formula	space group	method	average volume per atom [Å^3/atom]
AlNbC2	R-3m	r²SCAN+SOC	10
ordered Sn0.2Ge0.4Si0.4	C2/m, #12	r2SCAN meta-GGA	24